PBE gives ordered Cd0.5Zn0.5Te [P3m1] (-2.4% biaxial strain in the (0001) plane, other dimensions held) a lowest optical phonon at the zone centre (negative if imaginary) of 30.98 cm⁻¹.
PBE predicts that ordered AlP0.6As0.4 [R3m] has a lowest optical phonon at the zone centre (negative if imaginary) of 60.34 cm⁻¹.
PBE predicts that a freestanding sheet of BiSbSTe2 has a lowest optical phonon at the zone centre (negative if imaginary) of 38.81 cm⁻¹.
LDA predicts that ScF3 [Pm-3m] (remark: doubtful) has a lowest optical phonon at the zone centre (negative if imaginary) of 144.5 cm⁻¹.
MACE-MPA-0 (machine-learned potential) predicts that TaRu2Co [P4/mmm] has a lowest optical phonon at the zone centre (negative if imaginary) of 90.92 cm⁻¹.
PBEsol gives HgPbSTe [R3m] (on the lattice of CdPbSTe) a lowest optical phonon at the zone centre (negative if imaginary) of 56.04 cm⁻¹.
PET-OMat-S (machine-learned potential) gives SrNaIn2 [Fm-3m] a lowest optical phonon at the zone centre (negative if imaginary) of 56.12 cm⁻¹.
PBEsol gives InAlBN3 [P3m1] a lowest optical phonon at the zone centre (negative if imaginary) of 95.97 cm⁻¹.
PET-MAD-S 1.6 (machine-learned potential) predicts that ordered LiCaP0.5As0.5 [Pmm2] has a lowest optical phonon at the zone centre (negative if imaginary) of 68.10 cm⁻¹.
PBE predicts that stannic oxide [P6222] has a lowest optical phonon at the zone centre (negative if imaginary) of -93.51 cm⁻¹.
LDA gives Ga4PAsSb2 [I-4] a lowest optical phonon at the zone centre (negative if imaginary) of 65.30 cm⁻¹.
Stillinger-Weber (force field) gives ordered ZnS0.5Se0.5 [P3m1] (+1% uniaxial strain along [11-20]) a lowest optical phonon at the zone centre (negative if imaginary) of 97.83 cm⁻¹.